DFT results

Task: estimate the DFT-PBEsol result for Si_Ti (8-fold site) in Ti5Sn3 (P63/mcm, #193) (sublattice concentration 1/20).
Answer: electronic DOS in a window of about ±0.4 eV centered on the Fermi energy 0.917 states/eV per atom

Task: estimate the DFT-r2SCAN result for perovskite GdNiO3 (Pnma, #62).
Answer: electronic DOS in a window of about ±0.4 eV centered on the Fermi energy 0.127 states/eV per atom, spin polarization near E_F 98.35 % and maximum atom-resolved spin moment 6.922 μB

Task: estimate the DFT-HSE06 result for Mo_Ti in Ti2Ru (I4/mmm, #139) (sublattice concentration 1/18).
Answer: electronic DOS in a window of about ±0.4 eV centered on the Fermi energy 0.643 states/eV per atom

Q: What does DFT-r2SCAN give for Ag_Na (site 1 of 2) in weberite-type Na2Te2O7 (sublattice concentration 1/8)?
A: The total magnetization of the cell is 0.000 μB and the maximum atom-resolved spin moment is 0.000 μB.

Task: estimate the DFT-PBEsol result for In2CoNiSb2(11-20) surface (R3m, #160) (6.5 Å thick film).
Answer: electronic DOS in a window of about ±0.2 eV centered on the Fermi energy 0.752 states/eV per atom

Task: estimate the GAM result for Y3RhNi(110) surface (P21/m, #11) (13.7 Å thick film) (remark: doubtful: it includes the strain energy of another functional's geometry).
Answer: E_surf 1.4 J m-2

Task: estimate the HSEsol result for BaSr2RhO5(100) surface (Immm, #71) (7.6 Å thick film) (remark: doubtful: this k-mesh is coarse for a metal).
Answer: valence band maximum below the vacuum level 3.9 eV

Task: estimate the DFT (LDA) result for Pt7Ag6(10-11) surface (R-3m, #166) (9.0 Å thick film) (remark: doubtful: it includes the strain energy of another functional's geometry).
Answer: E_surf 1.8 J m-2

Task: estimate the DFT-PBEsol result for CrIr5(010) surface (Cmmm, #65) (22.7 Å thick film).
Answer: mean NN distance 2.616 Å, slab thickness d between the centres of the outermost atoms 20.58 Å and min. internuclear distance 2.538 Å

Task: estimate the DFT-r2SCAN result for AuZn (P213, #198).
Answer: lattice parameter along the a axis 5.027 Å, volumetric mass density 13.72 g cm⁻³, mean NN distance 2.665 Å and min. internuclear distance 2.665 Å

Q: What does vdW-DF3-opt2 give for Sb_Te in a sheet of Pt3TeSe5 (sublattice concentration 1/4) (remark: doubtful: it includes the strain energy of another functional's geometry)?
A: The energy of substitution is 0.7 eV.

Q: What does DFT-r2SCAN give for FeSi2(110) surface (Fm-3m, #225) (9.4 Å thick film)?
A: The mean NN distance is 2.289 Å, the slab thickness d between the centres of the outermost atoms is 7.711 Å and the min. internuclear distance is 2.246 Å.

Task: estimate the DFT (LDA) result for Ni4ZnAl(100) surface (C2/m, #12) (11.5 Å thick film).
Answer: calculated band gap 0.0 eV

Task: estimate the PET-OMat-S (machine-learned potential) result for V_Sc[0] in Sc3RuCoGa4 (P3, #143) (27-atom cell, chemical potentials of the pure elements).
Answer: E_f 3.0 eV

Q: What does DFT-PBEsol give for Ni7Zn3 (C2/m)?
A: The calculated band gap is 0.0 eV.

Q: What does DFT-PBEsol give for PtGaAl4(110) surface (I41/amd, #141) (4.2 Å thick film)?
A: The electronic DOS in a window of about ±0.2 eV centered on the Fermi energy is 0.381 states/eV per atom.